Calculations on C2Ge4Si5Sn (Cm) (+2.4% uniaxial strain along [100]) with SCAN yield a theoretical band gap of 0.0 eV.
With HSE06 hybrid DFT, we obtain for AlGaNa2O4 (P-3m1) (on the lattice of Cu2GaAlO4) a theoretical band gap of 3.6 eV.
With DFT (PBEsol), we obtain for Nb2O6PbSn (P4/mmm) (+2.4% biaxial strain in the (100) plane) a theoretical band gap of 0.0 eV.
Calculations on NiRu (P4/mmm) (+3% uniaxial strain along [100]) with DFT (PBEsol) yield a theoretical band gap of 0.0 eV.